Computed values

According to ωB97M-V//ωB97X-D3(BJ), the gas-phase dissociation YCl2(NMe2)⁺ → YCl2⁺ + NMe2 (remark: not checked against measurements) has a dissociation energy at 0 K of 2.47 eV.

According to ωB97M-V//ωB97X-D3(BJ), the gas-phase dissociation Hf(MeCp)(NMe2)⁺ (rearranged) → Hf(MeCp) + NMe2⁺ (rearranged) (remark: not checked against measurements) has a dissociation energy at 0 K of 4.16 eV.